Ga3Al3As5N in #157 / PBEsol / energy of formation: -0.4 eV/atom
HfZrAl in #46, neutral antisite Hf on the Zr sublattice, 24-atom cell, from the pure elements / LDA / defect formation energy: 0.1 eV
Hg3ZnSe2Te2 in #1, neutral antisite Te on the Zn sublattice, 32-atom cell / r²SCAN / mean outward shift of the defect site's first shell of neighbours: 0.252 Å / largest shift of a host atom: 0.673 Å
ordered GaSe0.875S0.125 in #156, neutral antisite S on the Ga sublattice (site 8 of 8), 48-atom cell / PBE+D3(BJ) (remark: doubtful: the moment doesn't fit the electron count, so bands are partly filled on this k-mesh) / net spin moment of the cell: 0.789 μB / largest spin moment on one atom: 0.122 μB